Computed values

compound & space group & case & functional & remark & result \\
\hline
3C-SiC & F-43m & Ni on C's site, neutral, 1e20 defects/cm³ & PBEsol (partly with r2SCAN force constants) + T-matrix and Boltzmann transport & the same calculation in r2SCAN missed its lab check; from a small supercell, whose images affect the defect strongly; the force constants are rough & average inverse phonon lifetime due to defects at 2 THz 24 ns⁻¹; average inverse phonon lifetime due to defects at 3 THz 390 ns⁻¹; average inverse phonon lifetime due to defects at 4 THz 310 ns⁻¹; average inverse phonon lifetime due to defects at 6 THz 190 ns⁻¹; average inverse phonon lifetime due to defects at 8 THz 170 ns⁻¹; average inverse phonon lifetime due to defects at 12 THz 170 ns⁻¹ \\
monoclinic gallium(III) oxide & - & point defect Li_i, [defect] = 1×10²⁰ cm⁻³, q = +1, ignoring scattering from mobile carriers & r2SCAN + T-matrix and Boltzmann transport & this method missed its lab check on dopants that give free carriers; the defect's scattering is probably a little low & average inverse phonon lifetime due to defects at 1.5 THz 1.3 ns⁻¹; average inverse phonon lifetime due to defects at 2 THz 9.3 ns⁻¹; average inverse phonon lifetime due to defects at 3 THz 49 ns⁻¹; average inverse phonon lifetime due to defects at 4 THz 58 ns⁻¹; average inverse phonon lifetime due to defects at 6 THz 69 ns⁻¹ \\
cubic carbon & Fd-3m, no. 227 & point defect O_C, net charge -1, 1 unpaired e⁻, 1E20 defects/cc, free-carrier scattering omitted & PBEsol (partly with r2SCAN force constants) + T-matrix and Boltzmann transport & the same calculation in r2SCAN missed its lab check on dopants that give free carriers; leaves out scattering by the defect's spin or reorientation; rough, as its spin state depends on the k-points & average inverse phonon lifetime due to defects at 4 THz 0.61 ns⁻¹; average inverse phonon lifetime due to defects at 6 THz 4.7 ns⁻¹; average inverse phonon lifetime due to defects at 8 THz 89 ns⁻¹; average inverse phonon lifetime due to defects at 12 THz 230 ns⁻¹; average inverse phonon lifetime due to defects at 16 THz 130 ns⁻¹; average inverse phonon lifetime due to defects at 24 THz 110 ns⁻¹ \\